HSE06 ΔSCF predicts that an O atom (bonded to 1 Si at 1.63 Å and 2 Hf at 2.10 to 2.40 Å; 2.3 Å from the defect's centre; 0.3 Å into the amorphous HfO2 from the SiO2/HfO2 interface nearest the channel's upper face) at an O vacancy (charge 0; 0.9 Å into the amorphous HfO2 from the SiO2/HfO2 interface nearest the channel's upper face) in a stack of HfO2 on Si(110) with an interfacial SiO2 layer (remark: atoms' shifts narrowly missed their lab check; one small model of the interface; includes this model's interface dipole) has an O 1s core-level shift relative to the mean binding energy inside the defect-free amorphous SiO2 on the channel's upper face of -0.48 eV. RPBE gives a H adatom on Rh(100) (remark: the same calculation in r2SCAN+rVV10 missed its lab check on barriers) an adatom migration barrier for hopping in the most favourable direction of 0.060 eV. PBEsol ΔSCF on r2SCAN+rVV10 geometries gives a C atom (bonded to H and 2 C, and to Si of the surface) of intact adsorbed Pt(MeCp)Me3 on pristine p(2×2)-reconstructed Si(100) with buckled dimers (at a coverage of 0.85/nm²) (remark: not checked against measurements; partly dissociated, with a bond stretched by over 18%; at best metastable, as a reacted form is lower) a core-level C 1s binding-energy shift (relative to C bonded to H, 2 C and Pt in gaseous Pt(MeCp)Me3, 1.41, 1.43 and 2.33 Å from its heavy neighbours) of -0.90 eV. RPBE + harmonic transition-state theory on rescaled rev-vdW-DF2 geometries and vibrations predicts that near-surface S out-diffusion in Ta(110) (1.6 sulfur atoms per square nanometer, reaching the best surface site from the best buried site no deeper than 2.15 Å) (remark: not checked against measurements; a host atom moved far off its site; the saddle leads to a state with a displaced host atom) has a log10 k (k in s⁻¹) at 200 °C of 10.4, a log10 k (k in s⁻¹) at 300 °C of 10.9 and a log10 k (k in s⁻¹) at 400 °C of 11.2. DFT (r2SCAN) gives an ordered alloy with chromium at a site fraction x = 1/8 on the titanium sublattice of titanium(III) nitride [Fm-3m] (neutral Ti7CrN8 cell of symmetry Fm-3m, in tension along [100], other stresses relaxed) (remark: the magnetic moment jumps along the path) a [010] lateral strain at a longitudinal tensile strain of 1% of -0.2 %, a [010] lateral strain at a longitudinal tensile strain of 2.5% of -0.4 %, a [010] lateral strain at a longitudinal tensile strain of 5% of -0.8 %, a [010] lateral strain at a longitudinal tensile strain of 6.2% of -1.0 % and a [010] lateral strain at a longitudinal tensile strain of 7% of -1.1 %. DFT-PBEsol predicts that interstitial Ni in 4H-SiC [P63mc] (4H polytype, charge +1, 1 unpaired electron) (remark: rough, as its electronic state depends on the k-points; sensitive to a small gap between the defect's levels) has an on-site IFC of Ni (softest axis) of 10.8 eV/Å², an on-site force constant of Ni along the intermediate principal axis of 11.4 eV/Å² and a largest eigenvalue of the on-site force-constant matrix of Ni of 19.5 eV/Å². DD-RSH-CAM predicts that Cl_Te in ordered Mg0.75Cd0.25Te [P-43m] (ordered phase of the alloy) (remark: this method missed its lab check) has an upper limit of the stable charge-state range of 1 e and a minimum stable charge q_min of -1 e. ωB97M(2) with measured sublimation enthalpies and rev-vdW-DF2's formation energy of the solid predicts that the reaction Co(iPr-dad)2(g) + 2/3 Si3H8(g) → CoSi2(s) + 2 iPr-dad(g) + 8/3 H2(g) (iPr-dad: 1,4-diisopropyl-1,4-diazabutadiene) (remark: the same calculation in ωB97M-V missed its lab check) has an enthalpy change of the reaction at 298 K of -1.36 eV. DFT (r2SCAN) predicts that a Ga atom (neighbours O at 1.86, 1.91, 2.10 and 2.22 Å; H at 1.55 Å; nearest metal Ga at 2.90 Å; 1.55 Å from the defect) at an O vacancy holding two H (charge +2; as one H on metal and a hydroxyl; the missing O was bonded to 2 In and 1 Ga; nearest metals Ga at 1.9 Å, In at 2.7 Å, Ga at 3.0 Å, Ga at 3.2 Å and In at 3.4 Å) in amorphous In-Ga oxide (In:Ga = 1:2) (remark: such values missed their lab check; a learned potential made the glass) has a ⁷¹Ga quadrupole coupling C_Q (eQV_zz/h) of -37.4 MHz and a quadrupolar asymmetry parameter η_Q of 0.54. binary-encounter-Bethe (BEB) theory on G0W0 levels//ωB97X-D3(BJ) predicts that gaseous P4 (name: tetraphosphorus) (remark: not checked against measurements) has a total ionisation cross section σ_ion for 10 eV electrons of 0.154 Å², a total ionisation cross section σ_ion for 12 eV electrons of 1.77 Å², a total ionisation cross section σ_ion for 15 eV electrons of 4.66 Å², a total ionisation cross section σ_ion for 20 eV electrons of 8.52 Å², a total ionisation cross section σ_ion for 30 eV electrons of 13.0 Å² and a total ionisation cross section σ_ion for 50 eV electrons of 15.4 Å². DFT (r2SCAN) predicts that elemental ruthenium [Fm-3m] (under hydrostatic tension) (remark: run without spin, though a magnetic state lies lower at the highest stress) has a lowest vibrational frequency of a small supercell at 2% average linear strain (rigid translations removed, imaginary shown as negative) of 1.87 THz. optB86b-vdW gives the HfSe2/Al2Se3 heterobilayer with polar α-In2Se3-type Al2Se3 (1×1 on 1×1 supercell, polar layer strained to match, polarization pointing away from HfSe2, which sits on the sixfold-coordinated side) (remark: not checked against measurements) an electrostatic potential step ΔV (upper minus lower vacuum) of -1.816 V. r2SCAN+rVV10 gives the band of the bend of OH bonded to two Al (the highest in wavenumber of 3 such; 2 modes per cell) at the reacting site after the step O-H* + (O)2HfCl2* → (O)3HfCl* + HCl (earlier: HfCl4 binds at O-H and loses Cl as HCl, then the grafted group loses Cl as HCl to another O-H) on hydroxylated alpha-Al2O3 (0001) carrying 15.3 × 10¹⁴ bridging OH/cm² (in-plane cell area of 1.4 nm²) (remark: such values missed their lab check in r2SCAN+rVV10; the product may have lower forms) a harmonic band position averaged over modes with intensities as weights of 1043 cm⁻¹ and a harmonic frequency of the deuterated isotopologue (D replacing H) of 770 cm⁻¹. RPBE on r2SCAN geometries predicts that P_Ti substitutional defect in amorphous TiB2 (mean across local environments, one per site) (remark: not checked against measurements; a learned potential made the glass; some hops end in hardly any well; sites were chosen for an easy hop of the host's atom) has an energy barrier for hopping into an adjacent Ti vacancy of 0.56 eV. PBE0-D3(BJ)//ωB97X-D3(BJ) predicts that the vapor-phase conversion of RuOF4 and AlI3 into RuOF3I and AlFI2 by exchange of ligands (remark: not checked against measurements) has a H(TS) − ΣH(isolated starting reactants) at 298 K for step 2 of 2 on the singlet path of -109.5 kJ mol⁻¹. DFT-PBEsol gives cobalt metal [Fm-3m] (under [100] uniaxial tensile stress) (remark: past the first instability in PBEsol) a lowest phonon frequency at 15% tensile strain (small-supercell wavevectors, translational modes excluded, negative if imaginary) of -1.58 THz, a lowest phonon frequency at 17.5% tensile strain (small-supercell wavevectors, translational modes excluded, negative if imaginary) of -2.38 THz and a lowest phonon frequency at 27.5% tensile strain (small-supercell wavevectors, translational modes excluded, negative if imaginary) of -4.08 THz.